Calculated properties

We ran Stillinger-Weber (force field) on trigonal Hg$_3$Zn$_3$S$_4$Se$_2$ [P3m1] and found that its isotropic shear modulus μ (Hill approximation) is 27.54 GPa, its Young's modulus E in the Hill approximation is 73.55 GPa, its elastic stiffness c11 is 114.2 GPa, its elastic stiffness c12 is 56.43 GPa, its elastic stiffness c13 is 52.55 GPa and its elastic stiffness c33 is 117.5 GPa.

We ran GGA-PBEsol on rhombohedral Na$_2$SrGeCl$_6$ [R3] and found that its isotropic shear modulus μ (Hill approximation) is 9.09 GPa, its Young's modulus E in the Hill approximation is 24.37 GPa, its elastic stiffness c11 is 37.14 GPa, its elastic stiffness c12 is 21.03 GPa and its elastic stiffness c13 is 20.33 GPa.

We ran GGA-PBEsol on Zn2SnSiBiAs3 [P1] and found that its isotropic shear modulus μ (Hill approximation) is 30.54 GPa, its Young's modulus E in the Hill approximation is 78.08 GPa, its VRH Poisson's ratio is 0.279, its longitudinal wave velocity of the polycrystalline aggregate is 4.110 km/s, its aggregate shear-wave velocity V$_S$ is 2.277 km/s and its θ$_D$^el is 258.1 K.

When AuBa2N [R3m, No. 160] is calculated with PET-OMAD-S (machine-learned potential), the isotropic shear modulus μ (Hill approximation) is 17.01 GPa, the Young's modulus E in the Hill approximation is 44.76 GPa, the elastic stiffness c11 is 55.07 GPa, the elastic stiffness c12 is 31.82 GPa, the elastic stiffness c13 is 28.51 GPa and the elastic stiffness c33 is 79.56 GPa.

We ran SevenNet-l3i5 (machine-learned potential) on rhombohedral ordered Cd$_{0.4}$Hg$_{0.6}$Te [R3m] and found that its isotropic shear modulus μ (Hill approximation) is 11.96 GPa, its Young's modulus E in the Hill approximation is 32.12 GPa, its elastic stiffness c11 is 53.51 GPa, its elastic stiffness c12 is 25.77 GPa, its elastic stiffness c13 is 22.56 GPa and its elastic stiffness c33 is 57.88 GPa.

We ran r2SCAN meta-GGA on otavite (cadmium(II) carbonate) (external pressure of 4.5 GPa) and found that its isotropic shear modulus μ (Hill approximation) is 38.40 GPa, its Young's modulus E in the Hill approximation is 104.7 GPa, its elastic stiffness c11 is 228.4 GPa, its elastic stiffness c12 is 126.5 GPa and its elastic stiffness c13 is 104.3 GPa.

When tetragonal Ru$_2$AuAl$_3$ [P4/mmm] is calculated with PET-OMat-S (machine-learned potential), the isotropic shear modulus μ (Hill approximation) is 86.53 GPa, the Young's modulus E in the Hill approximation is 221.2 GPa, the elastic stiffness c11 is 286.6 GPa, the elastic stiffness c12 is 130.7 GPa, the elastic stiffness c13 is 92.14 GPa and the elastic stiffness c33 is 295.1 GPa.

We ran PET-OMat-S (machine-learned potential) on NaLi2PBr6 [R-3] and found that its isotropic shear modulus μ (Hill approximation) is 10.85 GPa, its Young's modulus E in the Hill approximation is 26.59 GPa, its elastic stiffness c11 is 37.82 GPa, its elastic stiffness c12 is 10.57 GPa, its elastic stiffness c13 is 5.89 GPa and its elastic stiffness c33 is 27.39 GPa.